Calculations on the reaction H2* → 2 H* on Rh(211) precovered with 2.2 (MeCp) per nm² (1.78 nm² cell) with RPBE//rev-vdW-DF2 (remark: an adsorbed state may be short-lived; it may split as it lands; no saddle, as the path falls straight to the products) yield an Ea along the proposed path (from the adsorbed reactant) of 0.14 eV. Calculations on the reaction SiH2I* → SiH2* + I* on Si/Ti-terminated Ti5Si3(0001) with r²SCAN+rVV10//rev-vdW-DF2 (remark: the same calculation in rev-vdW-DF2 missed its lab check; run without spin, with rev-vdW-DF2's change with spin added; the program warned about an electronic state; a lower path, on which other bonds change too, may exist; a much lower path may exist; no saddle was found on the path) yield an Ea along the proposed path (from the adsorbed reactant) of 1.09 eV. With rev-vdW-DF2, we obtain for MoO2I2* → MoO2I* + I* on Mo(321) precovered with 7.2 CH3/nm² (slab area 1.11 × 10⁻¹⁴ cm² per cell) (remark: this method missed its lab check on clean surfaces' barriers; the layer rearranges into a higher form than its reference, and a lower one may exist; the search may have missed a lower arrangement of the layer; no saddle, and the path may rise further) an Ea along the proposed path (from the adsorbed reactant) of 0.68 eV and a maximum energy along the proposed reaction path, relative to the gas-phase reactant of -3.11 eV. With rev-vdW-DF2, we obtain for Cl loss from MoOCl4* to give MoOCl3* and Cl* on the Si-terminated (110) facet of Mo3Si already carrying 8.9 Si adatoms per nm² (slab area 1.35 × 10⁻¹⁴ cm² per cell) (remark: this method missed its lab check on clean surfaces' barriers; an adsorbed state may be short-lived; it may split as it lands; no saddle, as the path falls straight to the products; the top lies below the separated reactants or products) an Ea along the proposed path (from the adsorbed reactant) of -0.06 eV. With RPBE//rev-vdW-DF2, we obtain for O3(ads) → O2(ads) + O(ads) on Ru(10-15) with 2.2 nm⁻² of preadsorbed trimethylenemethane (1.35 nm² cell, tmm: trimethylenemethane) (remark: an adsorbed state may be short-lived; it may split as it lands; the layer has a lower arrangement that the search missed; the layer rearranges into a higher form than its reference, and a lower one may exist; the search may have missed a lower arrangement of the layer; the barrier may be far too high, as the top wasn't joined to the reactant; no saddle, as the path falls straight to the products; further bonds break past the saddle) an Ea along the proposed path (from the adsorbed reactant) of 1.06 eV. Calculations on the reaction Co(CH3CH(CH2)CH3)(tmeda)Cl* → Co(tmeda)Cl* + CH3CH(CH2)CH3* on Al/Co-terminated CoAl(110) (tmeda: tetramethylethylenediamine) with RPBE//rev-vdW-DF2 (remark: a bond is so stretched that an adsorbate may be little more than its pieces; no saddle was found on the path; further bonds break past the saddle) yield an Ea along the proposed path (from the adsorbed reactant) of 0.34 eV. With optB88-vdW//rev-vdW-DF2, we obtain for adsorbed Al(CH3)2Cl2 → adsorbed Al(CH3)2Cl + adsorbed Cl on η2-CuAl(001) with Al/Cu termination, lattice axes labelled so that b < c < a (remark: the same calculation in rev-vdW-DF2 missed its lab check; no saddle, as the path falls straight to the products) an Ea along the proposed path (from the adsorbed reactant) of 0.01 eV. With RPBE//rev-vdW-DF2, we obtain for the elementary step SiH3N(CH3)2* → SiH2N(CH3)2* + H* on the Si termination of tetragonal MoSi2(112) at 19.4 nm⁻² Mo precoverage (slab area 1.24 × 10⁻¹⁴ cm² per cell) (remark: the surface itself rearranges; the layer rearranges into a lower form than its reference; an adsorbed state may be short-lived; it may split as it lands; the barrier may be far too high, as the top wasn't joined to the reactant; no saddle, as the path falls straight to the products; further bonds break past the saddle) an Ea along the proposed path (from the adsorbed reactant) of 0.69 eV. With optB88-vdW//rev-vdW-DF2, we obtain for the step cyclo[C(CH3)(SiI)CHCHCHCH]* → cyclo[C(CH3)(Si)CHCHCHCH]* + I* on silicon-terminated HfSi(210) (axes b < c < a) (remark: the same calculation in rev-vdW-DF2 missed its lab check; no saddle, as the path falls straight to the products) an Ea along the proposed path (from the adsorbed reactant) of 0.24 eV. With RPBE//rev-vdW-DF2, we obtain for the reaction Ti(C2H5)CpCl2* → TiCpCl2* + C2H5* on Al-terminated Al3Ti(110) (remark: a bond is so stretched that an adsorbate may be little more than its pieces; no saddle was found on the path) an Ea along the proposed path (from the adsorbed reactant) of 0.28 eV. With rev-vdW-DF2, we obtain for the reaction SiH3CH3* → SiH2CH3* + H* on Si-terminated TaSi2(10-12) precovered with 7.9 CH3O per nm² (1.53 nm² cell) (remark: this method missed its lab check on clean surfaces' barriers; the surface itself rearranges; the layer rearranges into a lower form than its reference; an adsorbed state may be short-lived; it may split as it lands; the layer has a lower arrangement that the search missed; counts from the reactant's rearranged layer; the top may be too high, as its layer is in a higher form than the reactant's; the search may have missed a lower arrangement of the layer; may include a further rebuilding of the surface; the barrier may be far too high, as the top wasn't joined to the reactant; no saddle, as the path falls straight to the products) an Ea along the proposed path (from the adsorbed reactant) of 0.37 eV.